We ran PET-OMat-S (machine-learned potential) on CrIr3 (Pm-3m) and found that its volume per atom is 13.9 Å³/atom.
We ran WC on Ti3Sn (Pm-3m) (-2.4% biaxial strain in the (110) plane) (remark: doubtful) and found that its mean magnitude of the group velocity on the Fermi surface is 1.888 10⁵ m/s.